First-principles data

- a-InGaZnO4 (cooling rate 270 K/ps), In atom (with a share of the trapped electrons; neighbours O at 2.02, 2.09 and 2.29 Å; nearest metal Zn at 2.68 Å; 1.43 Å from the defect) at an O vacancy (charge 0; the missing O was bonded to 1 In and 3 Zn; nearest metals In at 1.4 Å, Zn at 1.7 Å, Zn at 2.1 Å, Zn at 2.4 Å and Ga at 3.7 Å): HSE06 ΔSCF on r2SCAN geometries (remark: not checked against measurements; a learned potential made the glass) In 3d XPS binding energy shift vs. the mean over In atoms in the defect-free film 0.37 eV